Computed values

HfF4 surface with (-111) orientation, reaction Hf(C2H5)* + F* + Zn(C2H5)2(g) → Hf(C2H5)2* + ZnF(C2H5)(g) at a top Hf atom (originally bonded to 6 F), 1.78 nm² supercell by rev-vdW-DF2//r2SCAN+rVV10 (remark: not checked against measurements) → reaction energy for uptake of the ligand 1.13 eV
Si-N bond-breaking reaction in wet etching of silicon nitride by aqueous F⁻ (cluster model SiF3-NHSiH3), extra explicit waters: 2, etchant: 1 M, mechanism: associative by DLPNO-CCSD(T)/CBS//B3LYP-D4 plus ωB97M-V/SMD solvation (remark: this method missed its lab check) → ΔG(TS4) vs. separated reactants (Si–N cleavage, 25 °C) -46.8 kJ mol⁻¹, Gibbs free energy change from the separated reactants to the product complex at 25 °C -65.4 kJ mol⁻¹
bond cleavage in CHNH* yielding CH* and NH* on the Sc/Si-terminated (010) facet of ScSi (axes chosen so that c < a < b) by r2SCAN+rVV10//rev-vdW-DF2 (remark: not checked against measurements) → ΔE of reaction with adsorbates at infinite separation -0.20 eV
Si(111) with an overlayer of SiO2, Si dangling bond (backed by three Si, a centre of the Pb family) (charge +1; 1.5 Å into the Si from the interface; nearest its centre are Si at 0.0 Å, Si at 2.3 Å and Si at 2.3 Å) in a stack by PBEsol on HSE06 geometries (remark: atoms' shifts narrowly missed their lab check; one small model of the interface) → defect-induced Si 2p core-level binding-energy shift without final-state effects, for an individual atom 0.0 Å from the defect centre 1.45 eV, initial-state Si 2p core-level shift (CLS) in binding energy due to the defect for a single atom at 2.3 Å from its centre (lower in value of 2 inequivalent sites there) 0.55 eV, defect-induced Si 2p BE shift without final-state effects (mean of 2 atoms 2.3 Å from the defect center, higher signed value of the 2 site types there) 0.62 eV, initial-state contribution to the defect-induced Si 2p binding-energy shift ΔEB, averaged over 2 atoms at a distance of 3.4 Å from the defect center 0.49 eV, defect-induced Si 2p core-level binding-energy shift without final-state effects, for an individual atom 3.6 Å from the defect centre 0.45 eV, initial-state contribution to the defect-induced Si 2p binding-energy shift ΔEB, averaged over 2 atoms at a distance of 3.8 Å from the defect center 0.38 eV
β-Si3N4(0001) with F and NH coverages of 6.0 and 6.0 nm⁻², respectively, reaction Si* + F* + CF3COOH(g) → Si(CF3COO)* + HF(g) at a top Si atom (originally bonded to 3 N and 1 F), 1.50 nm² supercell by RPBE//r2SCAN+rVV10 (remark: not checked against measurements) → reaction energy for uptake of the ligand 0.81 eV
Mn_6 adsorbed on the (2×2) O(hcp)/Ru(0001) surface at 0.25 ML O coverage, lowest-energy isomer identified, without surface reaction by r2SCAN+rVV10 (remark: this method missed its lab check; a larger cell may hold a lower, longer shape; rests on an intact structure that is metastable against reacting with the surface; the slab's magnetism may be an artefact) → −E_form per atom of the adsorbed cluster, relative to isolated adatoms (positive = stable) 0.17 eV, E_detach (one atom to an isolated adatom) 0.00 eV, mean adsorption energy per atom relative to free atoms (positive = exothermic) 3.39 eV, ΔE of fission into supported clusters of size 4 and 2 -0.21 eV, ΔE of fission into supported clusters of size 3 and 3 -0.37 eV
Cd-doped wurtzite ZnS with Cd on 8.33% of cation sites, zero stress, single Zn44Cd4S48 SQS, monodomain state by HSE (remark: not checked against measurements) → 33 component of the piezoelectric strain tensor d 2.2 pm/V, 31 component of the piezoelectric strain tensor d -1.3 pm/V, 15 component of the piezoelectric strain tensor d -3.7 pm/V, effective piezoelectric coefficient d33,f of a clamped film along c 1.32 pm/V
the reaction CH3O* → HCHO* + H* on Al-terminated NiAl(100) by rev-vdW-DF2 → C-H bond length in the transition state (breaking bond) 1.67 angstrom, rigid-slab imaginary frequency at the first-order saddle point, given as a positive number 1054 cm^-1, Q_ads^TS (Bader, net) -1.51 e, ΔE_ZPE‡ for the forward reaction -0.20 eV
single Ir atom on free-standing monolayer 1H-WS2 with a single W vacancy by HSE06+rVV10 on r2SCAN+rVV10 geometries (remark: not checked against measurements; leaving the opening costs more) → cross-layer diffusion barrier starting at the landing site 0.19 eV
LaF3 surface with (0001) orientation, reaction La(acnac)2* + F* + Hacnac(g) → La(acnac)3* + HF(g) (acnac = 4-iminopent-2-en-2-olate) at a top La atom (originally bonded to 9 F), 1.33 nm² supercell by r2SCAN+rVV10 (remark: not checked against measurements; a state may be metastable; crowded by its periodic images) → reaction energy for uptake of the ligand 1.36 eV
β-Ga2O3, Ca–Be complex (Ca(Ga)–Be(Ga)), charge -1, spin 1/2, on the Ga site with 4 O at a mean 1.84 Å and the Ga site with 6 O at a mean 2.00 Å, about C1 symmetry, nucleus: Ca with 6 O at 2.15 to 2.35 Å, part of the defect, 2.33 Å from the atom with the most spin by HSE (remark: the isotropic part lacks core polarization) → Ca-43 hyperfine principal value with the smallest modulus 1.54 MHz, Ca-43 hyperfine principal value with the intermediate modulus 2.53 MHz, ⁴³Ca principal hyperfine constant A3 (largest in magnitude) 2.58 MHz
Si2N2O (space group Cmc21), substitutional Sc impurity at the Si site (Sc(Si)), charge 0, spin 1/2, about C1 symmetry, nucleus: N with 2 Si at 1.75 Å and 1 Sc at 2.19 Å, with the most spin by r2SCAN on HSE06 geometries (remark: in a test radical the isotropic part was over 25% off the all-electron value) → ¹⁴N isotropic hyperfine coupling constant 43.1 MHz, ¹⁴N anisotropic hyperfine constant b (A∥ = a + 2b) 34.2 MHz
amorphous SiO2 with 4.1 OH per nm², reaction O-H* + SiH2(NEt2)2 → O-SiH2(NEt2)* + HNEt2 (first ligand exchange), 1.45 nm² cell by HSE06-D3(BJ)//r2SCAN+rVV10 (remark: r2SCAN+rVV10 missed its lab check on barriers; a higher saddle may lie on the way; one patch of a glass that a learned potential made) → activation energy (largest minimum-to-saddle rise) 0.27 eV
gaseous n-C3F7I, name: heptafluoro-1-iodopropane by binary-encounter-Bethe (BEB) theory on G0W0 levels//ωB97X-D3(BJ) (remark: not checked against measurements) → incident electron energy at maximum ionization cross section 100 eV
CO adsorbed on Si-terminated MnP-type RhSi(011) (axes b < a < c) precovered with 3.8 Cl per nm², supercell area of 1.58 nm² by optB88-vdW//rev-vdW-DF2 (remark: the same calculation in rev-vdW-DF2 missed its lab check on clean surfaces) → adsorption energy E_ads (negative = bound) -1.37 eV, change in adsorption energy relative to the clean surface (positive = weaker binding) -0.13 eV
adsorbed SiH3Cl on Si-terminated Mo3Si(110) carrying 17.0 pre-adsorbed O per nm², supercell area of 1.35 nm² by rev-vdW-DF2 (remark: the surface itself rearranges; the layer rearranges into a lower form than its reference; it may split as it lands; the search may have missed a lower arrangement of the layer; may include a further rebuilding of the surface) → Bader charge on the adsorbate (net) 0.06 e, change in surface work function after adsorption -0.38 eV, upper end of the adsorbate's harmonic vibrational spectrum 2221 cm^-1